DFT results

According to DSH, Pd substituting for Te (6-fold site) in Te4O9 [R-3] (1 in 8) has a calculated widest gap near the Fermi level of 2.451 eV, a net spin moment of the cell of 2 μB and a largest spin moment on one atom of 0.299 μB.

According to DFT-HSE06, ZnGa₂SnN₄ [Pmm2] has a calculated widest gap near the Fermi level of 1.084 eV and a calculated gap between filled and empty levels of 1.084 eV.

According to GW (G₀W₀@PBEsol), Hf₂Sn₂S₅Se₃ [Pm] has a calculated widest gap near the Fermi level of 1.265 eV and a calculated gap between filled and empty levels of 1.265 eV.

At the DFT-HSE06 level, Mg₅ZnO₆ [R3] shows a calculated widest gap near the Fermi level of 4.588 eV and a calculated gap between filled and empty levels of 4.588 eV.